Calculated properties

| formula | case | method | remark | shortest Ta-Ta distance across the vacancy [Å] |
|---|---|---|---|---|
| an N vacancy in a stack of monoclinic HfO2(001) between TaN(001) electrodes | in the electrode's outer plane at interface 1, at a site bonded to 5 Ta, 7.5×10¹³ per cm² | r²SCAN | one site in one model | 2.79 |